DFT results

When an O vacancy near the interface of monoclinic ZrO2(001) on amorphous SiO2 (0.6 Å into the amorphous SiO2 from interface 1, at a site bonded to 1 Si + 1 Zr) is calculated with HISS (remark: one site in one model; shallow levels aren't counted), the thermodynamically stable charge state at E_F = E_VBM of monoclinic ZrO2 is 2 e and the stable charge state for a Fermi level at the conduction band bottom of monoclinic ZrO2 is -1 e.